DFT results

Q: What does HSE06 hybrid DFT give for interstitial H at the (110) twin boundary in monoclinic HfO2 (charge -1, one solute atom per 1.15 nm²) (remark: not checked against measurements; no finite-size charge correction)?
A: The ΔE_seg for the preferred segregation site, vs an interstitial site in bulk HfO2 (<0 = bound) is -0.34 eV.